{"compound": "Pca2_1 HfO2 (101) slab in vacuum (8 cation layers)", "system": "c-axis polarization, per 36 Å² cell: 1 extra F⁻ on the positive side, 1 extra H⁺ on the negative side", "method": "r2SCAN+rVV10", "remark": "not checked against measurements", "mean cation Bader charge in cation layer 7 (counted from the polarization's positive face) [e]": 2.66, "mean cation Bader charge in cation layer 8 (counted from the polarization's positive face) [e]": 2.60}
{"compound": "ceria (cerium dioxide)", "system": "point defect Cl_i", "method": "DD-RSH-CAM", "remark": "a lower state may be missing; r2SCAN misplaces the host's 4f levels; an unsure finite-size correction; this method missed its lab check", "transition level above valence band (+5/+3) [eV]": 1.07, "transition level below conduction band (+5/+3) [eV]": 4.07}
{"compound": "OH-terminated amorphous Al2O3 (7.2 OH nm⁻²)", "system": "Cl atom (no bond to the surface; accepting 2 H bonds from O) of reacted Si(nPr)Cl3 (split into C3H7Cl2Si (on O) and Cl (with no bond to the surface)), at a coverage of 0.90/nm²", "method": "HSE06 ΔSCF on r2SCAN+rVV10 geometries", "remark": "its lab check passed, but had no case like this; one small patch, and a learned potential made the glass; the surface is metastable, as it has a lower form; other products may be lower", "core-level Cl 2p3/2 binding energy (from the vacuum level of the adsorbate-free surface, calibrated to one measured line) [eV]": 202.86}
{"compound": "phosphosilicate glass with one P to eight Si (modelled as Si32P4O74)", "system": "reaction P=O + NH3 → P(NH2)-OH of one molecule with one P=O bond, lowest found in a search over such bonds", "method": "r2SCAN on r2SCAN+rVV10 geometries", "remark": "barely checked against measurements; the glass is a bond-switching model; probably about 0.2 eV too low, to judge by coupled cluster on molecules", "transition-state energy (relative to the free gas and the empty glass) [eV]": 1.36}
{"compound": "SiH2(NEt2)2 adsorbed on bare TiN(100)", "system": "associative (non-dissociative) adsorption at 0.56 nm⁻²", "method": "rev-vdW-DF2", "remark": "the same calculation in r2SCAN+rVV10 missed its lab check", "adsorption energy (negative if bound) [eV]": -2.24}
{"compound": "otherwise hydrogen-covered silicon (001)-(2×1) surface", "system": "reaction SnH4(g) → SnH3* + H* (dissociative adsorption) at the two atoms of one dimer (bare Si and bare Si), lateral cell area of 2.36 nm²", "method": "r2SCAN+rVV10", "Sn-Si distance at the transition state (a bond that the reaction forms) [Å]": 3.40, "H-Si distance at the transition state (a bond that the reaction forms) [Å]": 1.66, "Sn-H distance at the transition state (a bond that the reaction breaks) [Å]": 1.87, "lower bound on the transition state's imaginary frequency [cm-1]": 33}
{"compound": "NbRh", "space_group": "Pmma, #51", "method": "PBEsol", "remark": "not checked against measurements; the lattice has imaginary phonons at 295 K in one or more functionals", "product ρλ of resistivity and mean free path (constant mean free path, along a) [×10⁻¹⁶ Ω m²]": 11.1, "product ρλ of resistivity and mean free path (constant mean free path, along b) [×10⁻¹⁶ Ω m²]": 6.43, "product ρλ of resistivity and mean free path (constant mean free path, along c) [×10⁻¹⁶ Ω m²]": 7.27, "product ρλ of resistivity and mean free path (constant mean free path, averaged over directions) [×10⁻¹⁶ Ω m²]": 7.83}
{"compound": "the gas-phase reaction AuCl(NH3) → AuCl + NH3", "method": "a collision-limit estimate on ωB97M-V//PBE0-D3(BJ)", "remark": "not checked against measurements", "log10 of an upper bound on the high-pressure rate constant in s⁻¹ (200 °C)": -2.6, "log10 of an upper bound on the high-pressure rate constant in s⁻¹ (300 °C)": 0.9, "log10 of an upper bound on the high-pressure rate constant in s⁻¹ (400 °C)": 3.3}
{"compound": "bare Cu(111)", "system": "In atom (in C6H15InN; bonded to 2 C, and to 3 Cu of the surface) of reacted (3-dimethylaminopropyl)dimethylindium (split into C6H15InN (on Cu) and CH3 (on Cu)), coverage 1.14 per nm²", "method": "RPBE ΔSCF on r2SCAN+rVV10 geometries", "remark": "not checked against measurements; other products may be lower", "core-level In 3d5/2 binding-energy shift (relative to In bonded to 3 C and N in gaseous InMe2(dmp), after adding the adsorbate-free surface's work function) [eV]": -0.76}
{"compound": "YAl3N4", "space_group": "Cm, #8", "system": "point defect Cr_Y, ordered alloy", "method": "DD-RSH-CAM", "remark": "less sure for a partly filled d or f shell; a charge may not be stable; this method missed its lab check", "transition level above valence band (+2/+1) [eV]": 0.29, "transition level below conduction band (+2/+1) [eV]": 3.98}
{"compound": "gas-phase reaction Hf(N(CH3)2)4 → Hf(N(CH3)2)3(CH3N) + CH3", "method": "PBE0-D3(BJ)", "remark": "not checked against measurements", "reaction enthalpy at 298 K [kJ/mol]": 335.1, "reaction entropy at 298 K and 1 bar [J/(mol K)]": 178}
{"compound": "gaseous InBr2I", "system": "name: dibromoiodoindium", "method": "ωB97M-V without VV10//ωB97X-D3(BJ)", "dipole moment [D]": 0.79}
{"compound": "IGZO (InGaZnO4)", "space_group": "P2/m, #10", "system": "Li_Zn–Si_Ga pair, Ga and Zn ordered in rows, charge +1, spin 1/2, about C1 symmetry, nucleus: Zn with 4 O at 1.97 to 2.03 Å, 2.03 Å from the atom with the most spin", "method": "PBEsol on HSE06 geometries", "quadrupole coupling eQVzz/h of ⁶⁷Zn [MHz]": 9.47, "net spin on the atom (in its Voronoi cell) [electrons]": 0.011}
{"compound": "dissociation of adsorbed CH2CHC(O)CHCCHC into adsorbed CHCHC(O)CHCCHC and H on Ru(0001)", "method": "rev-vdW-DF2", "remark": "this method missed its lab check", "activation barrier from the adsorbed reactant [eV]": 0.38}
{"compound": "gas-phase dissociative ionization e⁻ + Ga(NMe2)3 → Ga(NMe2)2⁺ + NMe2 + 2 e⁻", "method": "r2SCAN-D4//ωB97X-D3(BJ)", "remark": "not checked against measurements", "thermochemical threshold energy at 0 K [eV]": 9.17}
{"compound": "aqueous cleavage of the Si-O bond of Si(OPO(OH)2)(OSiH3)2-OSiH3 (a cluster model of SiO2) by HF with H3O⁺", "system": "3 additional explicit water molecules, 1 M preassociated etchant, associative pathway", "method": "ωB97M-V/C-PCM//B3LYP-D4", "remark": "this method missed its lab check", "Gibbs energy of the product complex relative to the separated reactants (25 °C) [kJ/mol]": 0.5}